Within r2SCAN+rVV10, an isolated Zn adatom on H-terminated Si(100)-(2×1) (one H per dimer atom) is found to have a distance to the nearest H atom (at the easiest hop's saddle) of 2.94 Å, a height above the clean surface's outermost atom (at the easiest hop's saddle) of 2.04 Å, a Bader charge (at the easiest hop's saddle) of 0.02 e and a magnitude of its Hirshfeld spin moment (at the easiest hop's saddle) of 0.00 μB. Within r2SCAN+rVV10, a ferroelectric o-phase (Pca21) ZrO₂ (001) layer between two grounded W (110) contacts (8 cation planes thick, bcc W strained to fit the film, abrupt single-domain model, polarization counted from cubic fluorite, polarized from bottom to top, with one O moved from the film's outermost layer into the electrode at the top interface, one per 80 Å², neutral cell, planes counted from the interface that the polarization points away from) (remark: not checked against measurements) is found to have a density of states at the Fermi level in cation plane 1 of 0.092 per eV per cation, a density of states at the Fermi level in cation plane 2 of 0.0060 per eV per cation, a density of states at the Fermi level in cation plane 3 of 0.00029 per eV per cation, a density of states at the Fermi level in cation plane 4 of 2.3e-05 per eV per cation, a density of states at the Fermi level in cation plane 5 of 4.4e-05 per eV per cation and a density of states at the Fermi level in cation plane 6 of 0.00069 per eV per cation. Within r2SCAN+rVV10, the band of the bend of OH bonded to three Hf (the higher in wavenumber of 2 such; one mode per cell) at the reacting site after the step O-H* + O-MoO2Cl* → (O)2MoO2* + HCl (earlier: MoO2Cl2 binds at O-H and loses Cl as HCl) on (-111) facet of monoclinic HfO₂ hydroxylated to 2.3 terminal and 2.3 bridging OH sites per nm² (1.3 nm² cell) (remark: not checked against measurements; other bonds also changed, which the equation doesn't show; the product may have lower forms) is found to have an infrared intensity (per cell, field normal to the surface) of 0.7 km/mol. Within DD-RSH-CAM, a potassium substitutional on zinc in Zn₂SnO₄ (P4₁22) (on the 4c site with 4 O neighbours at a mean 1.99 Å) is found to have a distance from the K atom to its nearest neighbour, O (charge +1) of 2.30 Å, a displacement of the K atom from the lattice site (charge +1) of 0.10 Å, a distance from the K atom to its nearest neighbour, O (charge 0) of 2.27 Å, a displacement of the K atom from the lattice site (charge 0) of 0.12 Å, a distance from the K atom to its nearest neighbour, O (charge -1) of 2.31 Å and a displacement of the K atom from the lattice site (charge -1) of 0.04 Å. The reaction Hf* + 4 F* + pyridine(g) → Hf vacancy + HfF4(py)(g) (py = pyridine) at a top Hf atom (originally bonded to 6 F; already out on the surface, 6.3 Å from its lattice site) on fluorinated monoclinic HfO2(-111), with 18.3 F per nm² (in a rebuilt form of the surface, 1.31 nm² cell) was studied in r2SCAN+rVV10 (remark: not checked against measurements; the surface has many rebuilt forms, and lower ones may exist; the surface is metastable, as it has a lower form), where its overall reaction energy per atom removed equals 1.39 eV. perovskite-structured SrZrO₃ with 1 vacancy on the Sr sublattice and 1 on the O sublattice per 8 f.u. (lowest arrangement found, stress-free, space group Pm, pseudocubic axes a ≤ b ≤ c, single domain at 0 K and fixed strain) was studied in DFT-LDA (remark: the same calculation in r2SCAN+rVV10 missed its lab check), where its lowest principal static permittivity equals 24.5, its middle principal static permittivity equals 29.1 and its highest principal static permittivity equals 29.9. V_O with added Cl near the a-La₂O₃/a-SiO₂ interface (1.8 Å into the amorphous La2O3 from interface 1) was studied in HISS (remark: one site in one model; not checked against measurements), where its binding energy (positive if bound) relative to a free Cl atom (charge 0 before and after) equals 5.35 eV. the (11-20) Zn surface (P6₃/mmc) (15.7 Å slab, with a stepped cut in a cell of 4.52 × 9.84 Å, for the Zn atom 0.16 Å below the outermost atom) was studied in r²SCAN (remark: may depend on the slab's thickness), where its Bader charge equals 0.04 e and its shortest Zn-Zn distance equals 2.552 Å. zinc-blende-type GaN alloyed with Ca and Nb at cation fractions of 8.33% and 4.17%, respectively (stress-free, one quasi-random Ga42Ca4Nb2N48 cell) was studied in r2SCAN+rVV10 (remark: the same calculation in HSE06 missed its lab check), where its calculated band gap (counting any defect levels) equals 1.45 eV. Within rev-vdW-DF2, the band of the Hf-Cl stretch of Cl bonded to Hf (the lower in wavenumber of 2 such; one mode per cell) at the reacting site after the step Ta-O-H* + HfCl4 → Ta-O-HfCl3* + HCl (earlier: TaCl5 binds at O-H and loses Cl as HCl, then H2O replaces the grafted group's Cl with OH, releasing HCl (four times)) on hydroxylated α-cristobalite SiO₂(101) (single silanols, 4.9 OH/nm²) (1.6 nm² cell) (remark: not checked against measurements; the product may have lower forms; less sure, as it couples to atoms that were held) is found to have an infrared intensity (per cell, field normal to the surface) of 0.1 km/mol. C on Al's site next to Mg on Al's site in alpha-Al2O3 (R-3c) (charge -1, C1 symmetry, local vibrational mode: the 2nd highest of 2) was studied in PBEsol at r2SCAN's lattice (remark: its lab check passed, but had no case like this), where its harmonic wavenumber equals 1042 cm-1. An O atom (bonded to 3 Ga; 2.83 Å from the defect) at an O vacancy holding one H (charge +1; as H on metal; the missing O was bonded to 3 Ga; nearest metals Ga at 1.8 Å, Ga at 2.3 Å, Ga at 3.1 Å, Zn at 3.1 Å and Ga at 3.5 Å) in non-crystalline Ga-Zn oxide of metal composition Ga:Zn = 5:1 was studied in HSE06 on r2SCAN geometries (remark: such values missed their lab check; a learned potential made the glass), where its quadrupole coupling C_Q of ¹⁷O equals 6.10 MHz. the bond-breaking step that turns adsorbed CHNH into adsorbed HCN plus hydrogen adatom on Al/Ru-terminated RuAl(110) was studied in optB88-vdW//rev-vdW-DF2 (remark: the same calculation in rev-vdW-DF2 missed its lab check), where its activation barrier from the adsorbed reactant equals 1.26 eV. the cleavage of the Si–N bond of the silicon nitride cluster model Si(NHSiH₃)F₂-NHSiH₃ by HF in aqueous solution (3 further explicit waters, etchant at 1 mol/L, associative path) was studied in ωB97M-V/C-PCM//B3LYP-D4 (remark: this method missed its lab check), where its Gibbs energy of the fourth transition state relative to the separated reactants (Si-N breaks, 25 °C) equals 8.2 kJ/mol. Be on Ga's site next to a vacancy of As in zinc-blende GaAs (F-43m) (net spin 0 μB at charge +2 and 1 μB at charge +1) was studied in r2SCAN + one-dimensional multiphonon theory with HSE06 coupling (remark: one charge is never the lowest (negative U); such values missed their lab check badly, and real capture can be far faster), where its direct multiphonon capture cross-section at 300 K (hole capture at charge +1) equals 5.9e-17 cm². Within harmonic transition-state theory on r2SCAN+rVV10//rev-vdW-DF2, the reaction Co(Me-amd)2* → Co(Me-amd)* + Me-amd* on Co/Si-terminated CoSi(100) precovered with 14.1 Si per nm² (1.56 nm² cell, Me-amd: N,N'-dimethylacetamidinate) (remark: the same calculation in rev-vdW-DF2 missed its lab check on clean surfaces' barriers; the surface itself rearranges; the barrier may be far too high, as the path may not begin at the reactant's lowest pose; the energy of spin polarization is rev-vdW-DF2's; the saddle is mainly another motion than the bond's breaking; the slab's lower magnetic state isn't used; may be too fast, as any rise to the separated fragments isn't counted; may be bound too weakly, as this method favours another spin; DFT didn't follow the whole path) is found to have a log10 of the forward rate constant in s⁻¹ (200 °C) of -1.2, a log10 of the forward rate constant in s⁻¹ (300 °C) of 0.9 and a log10 of the forward rate constant in s⁻¹ (400 °C) of 2.4.